According to DFT-r2SCAN, a neutral phosphorus vacancy defect in In2AlPAs2 (space group #8) (36-atom supercell) has a theoretical maximum gap around the Fermi energy of 0.755 eV and a theoretical energy gap between occupied and unoccupied states of 0.000 eV. At the DFT-r2SCAN level, a sheet of W2MoTe4Se2 shows an electron affinity of 3.79 eV. According to rev-vdW-DF2, a (11-20)-oriented surface of Al2CS (space group #166) (4.8 Å thick) has a specific surface energy of 1.86 J/m^2. At the PET-OMat-S (machine-learned potential) level, MnNbO4 (space group #119) (remark: doubtful: it relaxed to a cell whose proportions differ from the given one's by over 8%) shows a Voigt–Reuss–Hill shear modulus of 46.35 GPa, a Young's modulus (Voigt–Reuss–Hill average) of 126.3 GPa, an elastic stiffness constant C11 of 311.0 GPa, an elastic stiffness constant C12 of 114.0 GPa, an elastic stiffness constant C13 of 106.5 GPa and an elastic stiffness constant C33 of 169.1 GPa. Experiment gives ZrO2 (amorphous) a mean surface energy of 0.5 J/m² (surface in air, drop solution calorimetry). At the MACE-MPA-0 (machine-learned potential) level, the (010) surface of ZrO2 (space group Pca21) (15.3 Å film) shows a specific surface energy of 1.42 J/m^2. According to PBE+D3(BJ), γ-indium monoselenide (space group #160) has an atomic volume of 29.3 Å³ per atom. At the PW91 level, a neutral Al vacancy in Al3GaP4 (space group P-43m) (32-atom cell, from the pure elements) (remark: doubtful: it includes the strain energy of another functional's geometry) shows a formation energy of 5.04 eV. At the PET-OMat-S (machine-learned potential) level, a copper-on-cobalt substitution in TiCoNiSi6 (space group #156) (1 in every 4 substituted) shows a ΔE_sub of 1.82 eV. In the lab, HfTiO4 (orthorhombic, Pbcn) shows an optical gap of 3.42 eV (nanostructure, nanocrystalline sputtered film, allowed indirect transition, optical transmission). According to HSEsol, HfTiO4 (space group C2) has a theoretical band gap E_g of 3.97 eV. According to DFT-PBEsol, the (001) surface of HfTa2Ge6 (space group C222) (20.5 Å film) has a workfunction of 4.32 eV. According to DFT-PBEsol, L21 ZrCu2Al has a heat of formation of -0.38 eV/atom. At the vdW-DF level, Cs2AgInCl6 double perovskite (space group Fm-3m) shows a theoretical energy gap between occupied and unoccupied states of 1.071 eV. According to DFT-r2SCAN, neutral interstitial carbon in TaNb3V2C6 (space group #12) (relative to the pure elements, supercell of 36 atoms) (remark: doubtful: it includes the strain energy of another functional's geometry) has a formation energy of 3.72 eV. At the DFT-PBEsol level, a (010)-oriented surface of alumotantite (aluminum tantalate) (5.6 Å thick) shows an electron affinity of 3.14 eV. According to PBE+D3(BJ), ordered W0.5Mo0.5Te2 (space group #12) has an atomic volume of 24.2 Å³ per atom. According to BLYP, a (010)-oriented surface of FeNiB2 (space group #31) (15.3 Å thick) has a density of states N(E) averaged over approximately E_F ± 0.2 eV of 0.789 states/eV per atom.